DFT results

Calculations on rubidium magnesium trichloride (Pm3̄m) (-1% biaxial strain parallel to (110)) with PET-OMAD-S+D3(BJ) (machine-learned potential) (remark: without LO-TO splitting) yield a highest zone-center phonon frequency of 333 cm⁻¹.